Crystal; Space group; Case; Functional; Remark; Result
tetragonal Li2MgHgBi2; P-4m2, #115; -; SOGGA; -; lowest zone-centre optic mode frequency (negative when imaginary) 15.54 cm-1
Mg4IrPtIn2; P-6m2; -; PBEsol; -; lowest zone-centre optic mode frequency (negative when imaginary) 53.55 cm-1
trigonal Co2Ge2Si; P-3m1, #164; -; HISS; -; bulk modulus 194 GPa
rhombohedral CaAgSeCl; R-3m, #166; -; TASK; -; CBM effective mass 0.57 m0
rhombohedral Ti3Mo3Au2; R32, #155; -; MS-PBEl; -; theoretical band gap 0.00 eV
cubic Ba2AuAs; Fm-3m, #225; -; HSE06; doubtful: it includes the strain energy of another functional's geometry; formation energy per atom -1.05 eV per atom
rhombohedral HfZrSnS6; R3, #146; at 1 GPa; rVV10; -; lowest zone-centre optic mode frequency (negative when imaginary) 41.59 cm-1
Ti3TaNi2; Fmm2; -; HSEsol; -; near-Fermi-level density of states (DOS, window half-width ≈ 0.2 eV) 0.759 states/eV per atom
LaBiCu2O2Te2; P4mm; -; PBEsol; -; lowest zone-centre optic mode frequency (negative when imaginary) 37.63 cm-1
orthorhombic La2NiZn; Amm2, #38; at 6 GPa; OFR2; -; theoretical band gap 0.00 eV
cubic BaSrAuAs; F-43m, #216; -; r²SCAN; -; CBM effective mass 0.16 m0
orthorhombic Rb2K3AgO2Te; Pmm2, #25; -; PBEsol; -; static dielectric constant ε0 7.7